{"compound": "ullmannite-type IrSbS", "system": "n-type carriers", "method": "HSE06 + SOC", "Seebeck coefficient (1e+18 cm⁻³ doping, 900 K) [μV/K]": -810, "Seebeck coefficient (1e+19 cm⁻³ doping, 900 K) [μV/K]": -612, "Seebeck coefficient (1e+20 cm⁻³ doping, 900 K) [μV/K]": -414, "Seebeck coefficient (1e+21 cm⁻³ doping, 900 K) [μV/K]": -221}
{"compound": "alpha-Y2TiO5", "system": "n-type carriers", "method": "r²SCAN + SOC", "Seebeck coefficient (1e+18 cm⁻³ doping, 900 K) [μV/K]": -755, "Seebeck coefficient (1e+19 cm⁻³ doping, 900 K) [μV/K]": -557, "Seebeck coefficient (1e+20 cm⁻³ doping, 900 K) [μV/K]": -359, "Seebeck coefficient (1e+21 cm⁻³ doping, 900 K) [μV/K]": -164}
{"compound": "half-Heusler ScNiSb", "space_group": "F-43m", "system": "n-type carriers", "method": "r²SCAN + SOC", "remark": "The undoped crystal's own electrons and holes change the coefficient by 10 μV/K or more up to 10¹⁸ per cm³ at 300 K, up to 10¹⁹ at 600 K and up to 10²⁰ at 900 K, and the second set's often at heavier doping and lower temperature too. Those values, of which some even have their sign reversed, hang on the gap, and on giving electrons and holes the same relaxation time. HSE06 gives these bands a gap of 0.35 eV", "Seebeck coefficient (1e+18 cm⁻³ doping, 900 K) [μV/K]": 25, "Seebeck coefficient (1e+19 cm⁻³ doping, 900 K) [μV/K]": -18, "Seebeck coefficient (1e+20 cm⁻³ doping, 900 K) [μV/K]": -250, "Seebeck coefficient (1e+21 cm⁻³ doping, 900 K) [μV/K]": -158}
{"compound": "Ba3WO6", "space_group": "R-3", "system": "holes in the valence band", "method": "r²SCAN + SOC", "remark": "The holes are so heavy that they may hop rather than move in bands, which the calculation assumes", "Seebeck coefficient (1e+18 cm⁻³ doping, 900 K) [μV/K]": 882, "Seebeck coefficient (1e+19 cm⁻³ doping, 900 K) [μV/K]": 684, "Seebeck coefficient (1e+20 cm⁻³ doping, 900 K) [μV/K]": 486, "Seebeck coefficient (1e+21 cm⁻³ doping, 900 K) [μV/K]": 288}
{"compound": "ThCl4", "space_group": "I41/a", "system": "electrons", "method": "HSE06 + SOC", "remark": "The electrons are so heavy that they may hop rather than move in bands, which the calculation assumes", "Seebeck coefficient (1e+18 cm⁻³ doping, 900 K) [μV/K]": -876, "Seebeck coefficient (1e+19 cm⁻³ doping, 900 K) [μV/K]": -678, "Seebeck coefficient (1e+20 cm⁻³ doping, 900 K) [μV/K]": -480, "Seebeck coefficient (1e+21 cm⁻³ doping, 900 K) [μV/K]": -280}
{"compound": "BaMgSnSb2", "space_group": "Cmc21", "system": "holes in the valence band", "method": "HSE06 + SOC", "Seebeck coefficient (1e+18 cm⁻³ doping, 900 K) [μV/K]": -15, "Seebeck coefficient (1e+19 cm⁻³ doping, 900 K) [μV/K]": -15, "Seebeck coefficient (1e+20 cm⁻³ doping, 900 K) [μV/K]": -10, "Seebeck coefficient (1e+21 cm⁻³ doping, 900 K) [μV/K]": 31}
{"compound": "TiRuIrGa", "space_group": "F-43m", "system": "holes in the valence band", "method": "HSE06 + SOC", "Seebeck coefficient (1e+18 cm⁻³ doping, 900 K) [μV/K]": 150, "Seebeck coefficient (1e+19 cm⁻³ doping, 900 K) [μV/K]": 239, "Seebeck coefficient (1e+20 cm⁻³ doping, 900 K) [μV/K]": 174}
{"compound": "VO(PO4)", "space_group": "P4/n", "system": "holes", "method": "r²SCAN + SOC", "Seebeck coefficient (1e+18 cm⁻³ doping, 900 K) [μV/K]": 766, "Seebeck coefficient (1e+19 cm⁻³ doping, 900 K) [μV/K]": 568, "Seebeck coefficient (1e+20 cm⁻³ doping, 900 K) [μV/K]": 371, "Seebeck coefficient (1e+21 cm⁻³ doping, 900 K) [μV/K]": 187}
{"compound": "SrAl2O4", "space_group": "Ama2", "system": "holes", "method": "HSE06 + SOC", "Seebeck coefficient (1e+18 cm⁻³ doping, 900 K) [μV/K]": 820, "Seebeck coefficient (1e+19 cm⁻³ doping, 900 K) [μV/K]": 622, "Seebeck coefficient (1e+20 cm⁻³ doping, 900 K) [μV/K]": 424, "Seebeck coefficient (1e+21 cm⁻³ doping, 900 K) [μV/K]": 227}
{"compound": "Bi6WO12", "space_group": "R-3", "system": "holes", "method": "HSE06 + SOC", "Seebeck coefficient (1e+18 cm⁻³ doping, 900 K) [μV/K]": 715, "Seebeck coefficient (1e+19 cm⁻³ doping, 900 K) [μV/K]": 517, "Seebeck coefficient (1e+20 cm⁻³ doping, 900 K) [μV/K]": 321, "Seebeck coefficient (1e+21 cm⁻³ doping, 900 K) [μV/K]": 140}
{"compound": "ordered AgAlSe1.5S0.5", "space_group": "C2", "system": "n-type carriers", "method": "r²SCAN + SOC", "Seebeck coefficient (1e+18 cm⁻³ doping, 900 K) [μV/K]": -426, "Seebeck coefficient (1e+19 cm⁻³ doping, 900 K) [μV/K]": -235, "Seebeck coefficient (1e+20 cm⁻³ doping, 900 K) [μV/K]": -86}
{"compound": "Tl2TeBr6", "space_group": "P4/mnc", "system": "holes in the valence band", "method": "r²SCAN + SOC", "Seebeck coefficient (1e+18 cm⁻³ doping, 900 K) [μV/K]": 779, "Seebeck coefficient (1e+19 cm⁻³ doping, 900 K) [μV/K]": 581, "Seebeck coefficient (1e+20 cm⁻³ doping, 900 K) [μV/K]": 382, "Seebeck coefficient (1e+21 cm⁻³ doping, 900 K) [μV/K]": 176}
{"compound": "TlCu3Se2", "space_group": "C2/m", "system": "n-type carriers", "method": "r²SCAN + SOC", "remark": "The undoped crystal's own electrons and holes change the coefficient by 10 μV/K or more up to 10¹⁸ per cm³ at 300 K, up to 10²⁰ at 600 K and up to 10²⁰ at 900 K, and the second set's often at heavier doping and lower temperature too. Those values hang on the gap, and on giving electrons and holes the same relaxation time. r2SCAN usually makes a gap too narrow. HSE06 gives these bands a gap of 0.62 eV", "Seebeck coefficient (1e+18 cm⁻³ doping, 900 K) [μV/K]": -91, "Seebeck coefficient (1e+19 cm⁻³ doping, 900 K) [μV/K]": -104, "Seebeck coefficient (1e+20 cm⁻³ doping, 900 K) [μV/K]": -175, "Seebeck coefficient (1e+21 cm⁻³ doping, 900 K) [μV/K]": -101}
{"compound": "CaSi2O5", "space_group": "P-1", "system": "electrons", "method": "r²SCAN + SOC", "Seebeck coefficient (1e+18 cm⁻³ doping, 900 K) [μV/K]": -540, "Seebeck coefficient (1e+19 cm⁻³ doping, 900 K) [μV/K]": -343, "Seebeck coefficient (1e+20 cm⁻³ doping, 900 K) [μV/K]": -161}
{"compound": "rock-salt SrTe", "space_group": "Fm-3m", "system": "n-type carriers", "method": "HSE06 + SOC", "Seebeck coefficient (1e+18 cm⁻³ doping, 900 K) [μV/K]": -621, "Seebeck coefficient (1e+19 cm⁻³ doping, 900 K) [μV/K]": -423, "Seebeck coefficient (1e+20 cm⁻³ doping, 900 K) [μV/K]": -231, "Seebeck coefficient (1e+21 cm⁻³ doping, 900 K) [μV/K]": -79}
{"compound": "ErB2C2", "space_group": "P4/mbm", "system": "holes in the valence band", "method": "hybrid DFT (HSE06)", "Seebeck coefficient (1e+18 cm⁻³ doping, 900 K) [μV/K]": -12, "Seebeck coefficient (1e+19 cm⁻³ doping, 900 K) [μV/K]": -12, "Seebeck coefficient (1e+20 cm⁻³ doping, 900 K) [μV/K]": -12, "Seebeck coefficient (1e+21 cm⁻³ doping, 900 K) [μV/K]": -12}